DFT results

LDA gives tetragonal Hf2Co in #140 an energy of formation of -0.37 eV per atom.

mTASK gives orthorhombic Sc2InAlN4 in #65 a hole mass (harmonic mean over directions) of 0.367 m_e.

PBEsol predicts that LaNi2PC in Cmcm (remark: without LO-TO splitting) has a top optical phonon of 678 cm⁻¹.

HSE06 predicts that Al2RuPd in Fm-3m has a lowest optical phonon at the zone centre (negative if imaginary) of 198.5 cm⁻¹.

HSE06 predicts that triclinic KNaTeBrCl5 in #1 (remark: doubtful: it includes the strain energy of another functional's geometry) has an energy of mixing from KNaTeBr6 and KNaTeCl6 in the P312 structure of 0.491 meV/atom.

HSE06 predicts that rhombohedral Cd2Ga2O5 in #160 has a theoretical band gap of 1.41 eV.

PBEsol+DMFT gives tetragonal Hf4RhAu in #123 a theoretical band gap of 0.00 eV.

HSE06 gives monoclinic La2Ag3Al in #8 an energy of formation of -0.36 eV per atom.